DFT results

Q: What does DD-PBE0 on HSE06 geometries give for F on the O site adjacent to a vacancy on the O sublattice (F_O–V_O) in hafnium oxide HfO2 [Pca2_1, No. 29] (charge 0, spin 1/2, on the O site with 3 Hf at a mean 2.10 Å and the O site with 4 Hf at a mean 2.18 Å, about C1 symmetry, nucleus: Hf with 6 O at 2.06 to 2.22 Å, 3.25 Å from the atom with the most spin) (remark: hardly checked against measurements for such a metal; the electron may be partly the host's own; the orbital term is left out, and may be large; the isotropic part lacks core polarization)?
A: The isotropic ¹⁷⁷Hf hyperfine coupling a is -3.56 MHz and the axial ¹⁷⁷Hf hyperfine coupling b (A∥ = a + 2b) is 5.71 MHz.